- solid MgNb2(C2H6O)2(OEt)12 (C2H6O has SMILES CCO), molecular crystal, space group P-1, 1 formula unit per primitive cell, an ordered model of a disordered crystal: rev-vdW-DF2 average Nb–O bond length 1.994 Å, average Mg–O bond length 2.090 Å, mean bridged Mg-Nb distance 3.300 Å, smallest intermolecular H–H separation 2.22 Å, shortest intermolecular carbon–hydrogen contact distance 2.92 Å, smallest intermolecular C–C separation 3.52 Å